First-principles data

γ-TiAl (space group P4/mmm), (110)-oriented surface, 14.0 Å thick film; PET-OMAD-S (machine-learned potential); surface energy: 1.79 J/m²